According to HISS, (V_N + H) near the interface of polar-oriented GaN with overlying Si3N4 (1.5 Å from the Ga-face GaN (0001) interface (interface 1) into the amorphous Si3N4) (remark: one site in one model; the defect moves or rebonds away from this site; the passivant doesn't stay bonded at the defect; not checked against measurements) has a ΔE(passivation) with H2 molecules as the source or sink of atoms, for εF at midgap in GaN (negative values exothermic) of -0.54 eV.